Simulation summary

HfTi3Ga2 intermetallic [Pmc21] was studied in DFT-LDA, where its electronic DOS in a window of about ±0.4 eV centered on the Fermi energy equals 1.225 states/eV per atom.
The (100) surface of Y2AuSi2 (yttrium gold silicide) [P4/mbm] (t_film = 13.6 Å) was studied in v2-sregTM, where its electronic DOS in a window of about ±0.2 eV centered on the Fermi energy equals 0.517 states/eV per atom.
Within HSE06 hybrid DFT, NiBi2O6 [P42/mnm] (remark: doubtful: it includes the strain energy of another functional's geometry) is found to have a formation energy of -0.79 eV atom⁻¹.
Within DFT (PBEsol), the (10-10) surface of SrPb2Te3 (strontium lead telluride) [P-3m1] (t_film = 11.9 Å) is found to have an EA of 4.07 eV.
Within HSE06 hybrid DFT, Ni incorporated on the Cu sublattice (Ni_Cu) in BaCu2Si (barium copper silicide) [R-3m] (1-in-16 replacement) (remark: doubtful: it includes the strain energy of another functional's geometry) is found to have a substitutional energy of -0.37 eV.
Within PET-OMAD-S (machine-learned potential), a neutral Zn-on-Pd antisite in Pd2AuZn3 [P4/mmm] (24-atom cell, from the pure elements) is found to have a formation energy E_f of 1.15 eV.
Within PET-OMat-S (machine-learned potential), BCo2HfSi [I4mm] is found to have a volume of 11.7 Å³ per atom.
Within LAK, Zn3V2O8 (zinc vanadium oxide) [Cmce] (remark: doubtful: it includes the strain energy of another functional's geometry) is found to have a formation energy of -2.26 eV atom⁻¹.
GeSi5W3(110) [I4mm] (t_film = 9.1 Å) was studied in optB88-vdW, where its work function Φ equals 4.59 eV.
A 2D sheet of W3Mo2S10 (tungsten molybdenum sulfide) [Cm] (1 layer thick) was studied in rVV10, where its VBM depth below vacuum equals 5.95 eV.
RbK2NbO4 [I-42m] was studied in HISS (remark: doubtful), where its orientationally averaged effective hole mass (harmonic average) equals 3.557 m_0.
Al4SSe4Te [Pmm2] was studied in DFT (PBEsol), where its effective mass of electrons equals 0.31 m_0.
Au2CuSn3 intermetallic [P6322] was studied in PET-MAD-S 1.6 (machine-learned potential), where its K0 equals 81 GPa.
Within DFT (PBEsol), ScZrSe (scandium zirconium selenide) [P4/nmm] (remark: without LO-TO splitting) is found to have a highest optical phonon frequency at Γ of 236 1/cm.
Within r2SCAN meta-GGA, CdSe4TeZn4 [C2] is found to have a volume of 25.0 Å³ per atom.
Within DFT (PBEsol), Ca2MgCu4Si3 (calcium magnesium copper silicide) [C222] is found to have an electronic DOS in a window of about ±0.4 eV centered on the Fermi energy of 0.407 states/eV per atom.
VSnPtSe6 [Cm] was studied in HSEsol, where its largest single-site spin moment (m_max) equals 1.810 Bohr magnetons.
SrCe2Au6Ge6 [Fmmm] was studied in DFT (PBEsol), where its density ρ equals 10.85 g/cc, its mean nearest-neighbour (NN) spacing equals 2.684 Å, its a-axis length equals 6.244 Å, its b equals 10.41 Å, its c equals 18.71 Å and its average bond length from Ce to its 16 closest atoms equals 3.374 Å.
BaS2 (barium sulfide) [C2/c] was studied in PET-OMAD-S (machine-learned potential), where its formation energy equals -1.47 eV atom⁻¹.
A neutral W-site vacancy (V_W) (next to 4 Mo and 4 W) in NbW3Mo2 intermetallic [P4/mmm] (24-atom supercell) was studied in SCAN+rVV10, where its electronic DOS in a window of about ±0.4 eV centered on the Fermi energy equals 0.619 states/eV per atom.
Within HSE06 hybrid DFT, the (11-20) surface of Ta3WC3 [R3m] (7.7 Å film) is found to have a work function Φ of 3.99 eV.
Sb incorporated on the Ge sublattice (Sb_Ge) in Ca5GaGe2 (calcium gallium germanide) [I4/mcm] (1-in-8 replacement) was studied in DFT (PBEsol), where its substitutional energy equals -0.57 eV.
Within r2SCAN meta-GGA, the (11-20) surface of UPt2Sn intermetallic [P63/mmc] (t_film = 6.2 Å) (remark: doubtful) is found to have a work function Φ of 3.86 eV.
Within HISS, Pt3S5Se5Ti2 [Cm] (remark: doubtful: the cells may differ in a second way, such as a distortion that only some of them made, so their differences needn't come from the stated change) is found to have a theoretical Eg of 1.09 eV.
Within DFT-LDA, ZrIr5P (zirconium iridium phosphide) [P4/mmm] is found to have an electronic DOS in a window of about ±0.4 eV centered on the Fermi energy of 0.613 states/eV per atom.
The (110) surface of Mg5AgIn4 intermetallic [P4/mmm] (t_film = 6.9 Å) was studied in r2SCAN meta-GGA, where its electronic DOS in a window of about ±0.2 eV centered on the Fermi energy equals 0.509 states/eV per atom.
The (11-20) surface of VW2CN2 [P-6m2] (7.1 Å film) was studied in HSE06 hybrid DFT, where its theoretical Eg equals 0.00 eV.
Within N12, a neutral N-site vacancy (V_N) (site 2 of 2) in Ga4N3P [Pmn21] (32-atom simulation cell, with respect to the elemental phases) (remark: doubtful: it includes the strain energy of another functional's geometry) is found to have a formation energy E_f of 2.38 eV.
PbF3 (lead fluoride) [Fm-3m] was studied in HSEsol, where its orientationally averaged effective hole mass (harmonic average) equals 0.794 m_0.
Within SOGGA, Mg2AuIn intermetallic [P4/mmm] is found to have an electronic DOS in a window of about ±0.4 eV centered on the Fermi energy of 0.351 states/eV per atom.
Within PET-OMAD-S (machine-learned potential), CaRuBN [P4/nmm] is found to have a G_Hill of 81.41 GPa, a Young's modulus E in the Hill approximation of 208.1 GPa, an elastic tensor component C11 of 278.6 GPa, an elastic tensor component C12 of 125.7 GPa, an elastic tensor component C13 of 66.87 GPa and an elastic tensor component C33 of 330.5 GPa.
Within TASK, a 2D sheet of Sc2Se3 (scandium selenide) [R-3m] (2-layer) is found to have an EA of 4.55 eV.